Computed values

At the DFT-r2SCAN level, V$_2$O$_5$ [C2/m] (element: Li) shows an average binding energy per Li atom in the voids of 3.74 eV, a V$_{avg}$ for Li intercalation of 3.74 V, a volumetric swelling on lithium uptake of 0.4 %, a lithium uptake in atoms per formula unit of 0.5 and a decomposition energy after filling with lithium (negative if stable) of 19 meV atom⁻¹.